Calculated properties

r2SCAN+rVV10 gives an M-phase (P21/c) Hf0.5Zr0.5O2 (011) film with 8 layers of metal ions and vacuum on both sides (Hf and Zr planes interleaved one by one, top and bottom faces each gaining 1 O as peroxide per 38 Å² cell) (remark: not checked against measurements) a mean cation q_Bader (cation layer 1 from the higher-E_vac face) of 2.60 e, a mean cation q_Bader (cation layer 2 from the higher-E_vac face) of 2.64 e, a mean cation q_Bader (cation layer 3 from the higher-E_vac face) of 2.66 e, a mean cation q_Bader (cation layer 4 from the higher-E_vac face) of 2.66 e, a mean cation q_Bader (cation layer 5 from the higher-E_vac face) of 2.66 e and a mean cation q_Bader (cation layer 6 from the higher-E_vac face) of 2.67 e.